Computed values

Compound & Case & Method & Remark & Oxygen-17 quadrupolar coupling C_Q [MHz] \\
\hline
low-density amorphous InGaZnO₄ (5.24 g/cm³) & O atom (bonded to 2 In, 1 Ga and 1 Zn at 1.83 to 2.35 Å), defect-free, melt-quenched sample 3 & r2SCAN with semicore states & such values missed their lab check; a learned potential made the glass & -2.24 \\